{"compound": "CsO", "space_group": "Cmce", "system": "+1.5% uniaxial strain parallel to [010]", "method": "r²SCAN", "lowest zone-centre optic mode frequency (negative when imaginary) [cm⁻¹]": 35.30, "mean clamped-ion dielectric constant": 3.020, "polarization-averaged long-wavelength refractive index": 1.738}
{"compound": "ZnHgSe2", "space_group": "P3m1", "method": "r²SCAN", "lowest zone-centre optic mode frequency (negative when imaginary) [cm⁻¹]": 16.36}
{"compound": "ScGaN2", "space_group": "Cm", "system": "-2% uniaxial strain parallel to [010]", "method": "HSE", "lowest zone-centre optic mode frequency (negative when imaginary) [cm⁻¹]": 135.8}
{"compound": "Na2InGaTe4", "space_group": "I-42m", "method": "vdW-DF2", "lowest zone-centre optic mode frequency (negative when imaginary) [cm⁻¹]": 36.15}